ordered NiP<sub>0.5</sub>As<sub>0.5</sub> (space group P-6m2) by GGA-PBEsol -> N(E) within ~0.2 eV of E<sub>F</sub> 0.499 states/eV per atom, mean Fermi velocity ⟨v<sub>F</sub>⟩ 5.563 10⁵ m/s
(11-20)-oriented PdAu surface (space group P-6m2), slab thickness = 7.0 Å by GGA-PBE -> N(E) within ~0.2 eV of E<sub>F</sub> 0.890 states/eV per atom